Computed values

| Compound | System | Theory | Remark | Mean adsorption energy (per adsorbate, negative for favorable adsorption) at a surface density of 4.7 nm⁻² [eV] |
|---|---|---|---|---|
| CH₂CHCHCH₂ adsorbed on Rh(211) | slab area 1.07 × 10⁻¹⁴ cm² per cell | RPBE//rev-vdW-DF2 | at best metastable in rev-vdW-DF2; a forced packing, past saturation | 0.07 |